Task: estimate the DFT-r2SCAN result for intermetallic Fe3Ni in Cmmm.
Answer: shear modulus 52.5 GPa, Young's modulus 144 GPa, Poisson ratio 0.37, density 8.18 g/cm³, hydrostatic bulk modulus 178 GPa and universal anisotropy index 12

Task: estimate the DFT-r2SCAN result for cesium rubidium gold hydride (Cs4RbAu2H) in C2/m.
Answer: interband ε2 (3 eV) 1.2 and interband ε2 (5 eV) 2.4

Q: What does DFT-r2SCAN give for intermetallic Sc4RhGa12 in Im-3m?
A: The nearest neighbours (Rh–Ga) is 2.43 Å, the nearest neighbours (Ga–Ga) is 2.70 Å and the nearest neighbours (Sc–Ga) is 2.94 Å.

Q: What does DFT-HSE06 give for α-Hf2O(PO4)2 in C2/m?
A: The theoretical band gap is 6.8 eV.